Calculated properties

DFT (PBEsol) predicts that trigonal CsSnTlCl6 (space group P312) has a shear modulus (Hill average) of 2.46 GPa, a Young's modulus (Hill average) of 6.91 GPa, an elastic constant C11 of 19.96 GPa, an elastic constant C12 of 16.92 GPa and an elastic constant C13 of 9.15 GPa. mBEEF gives LiYSe2 (space group I41/amd) a computed band gap of 2.33 eV. DFT (PBEsol) gives tetragonal TiIrCu2 (space group P4/nmm) (remark: without LO-TO splitting) a top optical phonon of 297 cm-1. MACE-MPA-0 (machine-learned potential) predicts that Sc3Pt2Zn (space group P4/mmm) has a volume of 18.1 Å³/atom.